DFT results

Q: What does r2SCAN meta-GGA give for Ta$_3$C$_2$N [P6$_3$mc]?
A: The mass per unit volume is 14.52 g/cm³, the energy above the convex hull of competing phases is 97 meV atom⁻¹, the cohesive energy (E$_{coh}$) is 8.13 eV atom⁻¹ and the DOS at E$_F$ is 0.14 per eV per atom.

Task: estimate the r2SCAN meta-GGA result for TlTe (thallium monotelluride) [I4/mcm].
Answer: mass per unit volume 8.17 g/cm³, energy above the convex hull of competing phases -2 meV atom⁻¹, cohesive energy (E$_{coh}$) 2.46 eV atom⁻¹ and DOS at E$_F$ 0.30 per eV per atom
When it is measured, the density is 8.42 g/cm³ (tetragonal).

Task: estimate the r2SCAN meta-GGA result for Ba$_3$RhC$_3$N$_3$ [P6$_3$/m].
Answer: magnetic moment 0.00 Bohr magnetons per atom

Task: estimate the r2SCAN meta-GGA result for tetragonal SrHfO3 [I4/mcm].
Answer: formation enthalpy -3.65 eV atom⁻¹
In experiments on SrHfO3 (Pnma), the formation enthalpy is -426.26 kcal/mol (298 K).

Q: What does HSE06 hybrid DFT give for AlLiC [Pnma]?
A: The calculated VBM–CBM gap is 1.65 eV.

Q: What does DFT (PBE) give for Na$_4$BO$_3$Cl [R3m]?
A: The V/N is 19.0 Å³/atom.

Task: estimate the DFT (PBE) result for AlTlI$_4$ [I$\bar{4}$2m].
Answer: mass per unit volume 4.23 g/cm³, energy above the convex hull of competing phases 7 meV atom⁻¹ and cohesive energy (E$_{coh}$) 2.50 eV atom⁻¹

Task: estimate the r2SCAN meta-GGA result for the (102) surface of YWC2 [Pnma].
Answer: work function Φ 3.27 eV

Task: estimate the r2SCAN meta-GGA result for Ni5PtZn2 [P-4m2].
Answer: shear modulus G 78 GPa and E-modulus 207 GPa

Task: estimate the r2SCAN meta-GGA result for HgRb$_2$O$_2$ [I4/mmm].
Answer: B$_0$ 29 GPa

Task: estimate the r2SCAN+rVV10 result for BaRaSiS$_4$ [Pnma].
Answer: magnetic moment 0.00 Bohr magnetons per atom

Task: estimate the r2SCAN+U result for the sodium cobalt fluoride Na2CoF6 [P4_2/mnm, No. 136].
Answer: calculated smallest valence-to-conduction band separation at the same k-point 2.35 eV

Q: What does PBEsol+DMFT at 600 K with a fixed double counting give for NiBaS$_2$ [P4/nmm] (double counting: fixed, kelvin: 600)?
A: The spectral weight on magnetic ions normalised to the total at the poorer edge of the DMFT energy gap, assigned 0 if there is no gap or a broad band sets it is 0.0 %.

Q: What does r2SCAN+rVV10 give for TaBS$_4$ [I222]?
A: The V/N is 23.4 Å³/atom.

Q: What does r2SCAN meta-GGA give for NpTc2 [R-3m]?
A: The magnetic moment is 0.95 Bohr magnetons per atom.

Q: What does DFT (PBE) give for BiSn$_3$PdCs$_3$ [P2$_1$/m]?
A: The mass per unit volume is 5.00 g/cm³, the energy above the convex hull of competing phases is 19 meV atom⁻¹ and the cohesive energy (E$_{coh}$) is 2.61 eV atom⁻¹.